formula	case	functional	remark	common logarithm of the forward rate coefficient in s⁻¹, with zero-point correction, at 125 °C	common logarithm of the forward rate coefficient in s⁻¹, with zero-point correction, at 400 °C
Si dangling bond back-bonded to three C atoms near the interface of SiO2 on the polar (0001) and (000-1) faces of 4H-SiC	0.8 Å into the 4H-SiC from interface 1, the Si face, (0001), of 4H-SiC against SiO2, total charge 0, reaction: Si-H → bare Si + H on a nearby anion	HSE06 + transition-state theory with a kT/h prefactor	one path at one site in one model; this method missed its lab check	-24.4	-8.9